Simulation summary

a-Si56C36H8 (at.%, density 2.192 g/cm³) by r2SCAN+rVV10 (remark: a learned potential made the glass) -> E-modulus 131.222 GPa, average bond length d_avg 2.008 angstrom, ΔEf 0.253 eV atom⁻¹, pressure (p) -5.161 GPa
amorphous Si59C30H11 at 2.535 g/cm³ by r2SCAN+rVV10 (remark: a learned potential made the glass) -> E-modulus 167.200 GPa, average bond length d_avg 2.058 angstrom, ΔEf 0.195 eV atom⁻¹, pressure (p) -0.898 GPa
a-Si53N26O8H13 (density 2.185 g/cm³) by r2SCAN+rVV10 (remark: a learned potential made the glass) -> E-modulus 98.134 GPa, average coordination number 3.484, average bond length d_avg 1.970 angstrom, ΔEf -0.678 eV atom⁻¹, pressure (p) -1.635 GPa
amorphous B65N35 at 2.160 g/cm³ by r2SCAN+rVV10 (remark: a learned potential made the glass) -> E-modulus 209.745 GPa, average coordination number 3.750, average bond length d_avg 1.593 angstrom, ΔEf -0.529 eV atom⁻¹, pressure (p) -0.739 GPa
amorphous B50N50 at 2.188 g/cm³ by r2SCAN+rVV10 (remark: a learned potential made the glass) -> E-modulus 186.510 GPa, average coordination number 3.016, average bond length d_avg 1.459 angstrom, ΔEf -0.991 eV atom⁻¹, pressure (p) -1.077 GPa
a-Si10B78H12 (at.%, density 2.146 g/cm³) by r2SCAN+rVV10 (remark: a learned potential made the glass) -> E-modulus 211.722 GPa, average coordination number 5.722, average bond length d_avg 1.829 angstrom, ΔEf 0.191 eV atom⁻¹, pressure (p) -0.579 GPa
a-Si71H29 (at.%, density 2.056 g/cm³) by r2SCAN+rVV10 (remark: a learned potential made the glass) -> E-modulus 76.818 GPa, average coordination number 4.009, average bond length d_avg 2.336 angstrom, ΔEf 0.204 eV atom⁻¹, pressure (p) 2.227 GPa
amorphous H50Si50 at 1.691 g/cm³ by r2SCAN+rVV10 (remark: a learned potential made the glass) -> E-modulus 38.798 GPa, average coordination number 3.985, average bond length d_avg 2.341 angstrom, ΔEf 0.143 eV atom⁻¹, pressure (p) 0.920 GPa
amorphous B48C18H18Si16 at 1.914 g/cm³ by r2SCAN+rVV10 (remark: a learned potential made the glass) -> E-modulus 123.440 GPa, average coordination number 4.555, average bond length d_avg 1.820 angstrom, ΔEf 0.230 eV atom⁻¹, pressure (p) -2.494 GPa
a-B75C25 (at.%, density 2.487 g/cm³) by r2SCAN+rVV10 (remark: a learned potential made the glass) -> E-modulus 392.450 GPa, average coordination number 5.163, average bond length d_avg 1.728 angstrom, ΔEf 0.270 eV atom⁻¹, pressure (p) -2.363 GPa
a-Si93H7 (at.%, density 2.188 g/cm³) by r2SCAN+rVV10 (remark: a learned potential made the glass) -> E-modulus 103.674 GPa, average bond length d_avg 2.365 angstrom, ΔEf 0.260 eV atom⁻¹, pressure (p) -1.079 GPa
a-Si56C26N5H13 (at.%, density 2.048 g/cm³) by r2SCAN+rVV10 (remark: a learned potential made the glass) -> E-modulus 100.454 GPa, average bond length d_avg 2.026 angstrom, ΔEf 0.159 eV atom⁻¹, pressure (p) -3.272 GPa
a-Si43N21H36 (at.%, density 2.066 g/cm³) by r2SCAN+rVV10 (remark: a learned potential made the glass) -> E-modulus 79.084 GPa, average bond length d_avg 1.978 angstrom, ΔEf -0.306 eV atom⁻¹, pressure (p) 1.287 GPa
a-Si61N39 (at.%, density 2.563 g/cm³) by r2SCAN+rVV10 (remark: a learned potential made the glass) -> E-modulus 172.145 GPa, average coordination number 3.563, average bond length d_avg 1.969 angstrom, ΔEf -0.597 eV atom⁻¹, pressure (p) -2.940 GPa
a-Si68H32 (at.%, density 1.885 g/cm³) by r2SCAN+rVV10 (remark: a learned potential made the glass) -> E-modulus 59.754 GPa, average coordination number 4.000, average bond length d_avg 2.351 angstrom, ΔEf 0.199 eV atom⁻¹, pressure (p) 0.124 GPa
a-C95H5 (at.%, density 2.440 g/cm³) by r2SCAN+rVV10 (remark: a learned potential made the glass) -> E-modulus 322.052 GPa, average coordination number 3.161, average bond length d_avg 1.439 angstrom, ΔEf 0.560 eV atom⁻¹, pressure (p) 5.314 GPa
a-Si67H33 (at.%, density 1.901 g/cm³) by r2SCAN+rVV10 (remark: a learned potential made the glass) -> E-modulus 62.724 GPa, average coordination number 3.988, average bond length d_avg 2.351 angstrom, ΔEf 0.196 eV atom⁻¹, pressure (p) 0.526 GPa
a-Si35C24N12H29 (at.%, density 2.510 g/cm³) by r2SCAN+rVV10 (remark: a learned potential made the glass) -> E-modulus 194.834 GPa, average bond length d_avg 1.853 angstrom, ΔEf -0.228 eV atom⁻¹, pressure (p) 0.735 GPa
a-C64H36 (at.%, density 1.970 g/cm³) by r2SCAN+rVV10 (remark: a learned potential made the glass) -> E-modulus 170.946 GPa, average coordination number 3.335, average bond length d_avg 1.464 angstrom, ΔEf 0.215 eV atom⁻¹, pressure (p) 6.732 GPa
a-Si7C60N7H26 (at.%, density 2.591 g/cm³) by r2SCAN+rVV10 (remark: a learned potential made the glass) -> E-modulus 299.331 GPa, average coordination number 3.504, average bond length d_avg 1.554 angstrom, ΔEf 0.199 eV atom⁻¹, pressure (p) 16.838 GPa
a-Si51N18H31 (at.%, density 1.898 g/cm³) by r2SCAN+rVV10 (remark: a learned potential made the glass) -> E-modulus 65.484 GPa, average bond length d_avg 2.103 angstrom, ΔEf -0.200 eV atom⁻¹, pressure (p) -1.390 GPa
amorphous Si70H11N11C8 at 2.339 g/cm³ by r2SCAN+rVV10 (remark: a learned potential made the glass) -> E-modulus 125.490 GPa, average bond length d_avg 2.167 angstrom, ΔEf 0.012 eV atom⁻¹, pressure (p) -1.350 GPa
a-B74C7H19 (at.%, density 2.103 g/cm³) by r2SCAN+rVV10 (remark: a learned potential made the glass) -> E-modulus 266.299 GPa, average coordination number 5.753, average bond length d_avg 1.765 angstrom, ΔEf 0.158 eV atom⁻¹, pressure (p) 3.136 GPa
a-Si90C10 (at.%, density 2.202 g/cm³) by r2SCAN+rVV10 (remark: a learned potential made the glass) -> E-modulus 115.505 GPa, average bond length d_avg 2.303 angstrom, ΔEf 0.306 eV atom⁻¹, pressure (p) -3.965 GPa
amorphous C74H19B7 at 2.886 g/cm³ by r2SCAN+rVV10 (remark: a learned potential made the glass) -> E-modulus 588.739 GPa, average coordination number 3.779, average bond length d_avg 1.526 angstrom, ΔEf 0.438 eV atom⁻¹, pressure (p) 22.608 GPa
a-Si21C45N26H8 (at.%, density 2.887 g/cm³) by r2SCAN+rVV10 (remark: a learned potential made the glass) -> E-modulus 291.994 GPa, average coordination number 3.392, average bond length d_avg 1.626 angstrom, ΔEf -0.166 eV atom⁻¹, pressure (p) 7.521 GPa
a-Si5B80O5H10 (density 2.341 g/cm³) by r2SCAN+rVV10 (remark: a learned potential made the glass) -> E-modulus 268.738 GPa, average coordination number 5.576, average bond length d_avg 1.777 angstrom, ΔEf 0.042 eV atom⁻¹, pressure (p) 4.635 GPa
amorphous C42N28Si25H5 at 2.903 g/cm³ by r2SCAN+rVV10 (remark: a learned potential made the glass) -> E-modulus 291.571 GPa, average coordination number 3.407, average bond length d_avg 1.654 angstrom, ΔEf -0.213 eV atom⁻¹, pressure (p) 4.342 GPa
a-C53H47 (at.%, density 1.738 g/cm³) by r2SCAN+rVV10 (remark: a learned potential made the glass) -> E-modulus 96.772 GPa, average coordination number 3.448, average bond length d_avg 1.479 angstrom, ΔEf 0.091 eV atom⁻¹, pressure (p) 7.067 GPa
amorphous Si39N36C25 at 3.017 g/cm³ by r2SCAN+rVV10 (remark: a learned potential made the glass) -> E-modulus 288.745 GPa, average coordination number 3.530, average bond length d_avg 1.755 angstrom, ΔEf -0.463 eV atom⁻¹, pressure (p) 1.021 GPa
amorphous B56N44 at 3.434 g/cm³ by r2SCAN+rVV10 (remark: a learned potential made the glass) -> E-modulus 719.119 GPa, average coordination number 4.080, average bond length d_avg 1.557 angstrom, ΔEf -0.672 eV atom⁻¹, pressure (p) 34.503 GPa
a-Si95H5 (at.%, density 2.196 g/cm³) by r2SCAN+rVV10 (remark: a learned potential made the glass) -> E-modulus 101.043 GPa, average bond length d_avg 2.368 angstrom, ΔEf 0.271 eV atom⁻¹, pressure (p) -1.148 GPa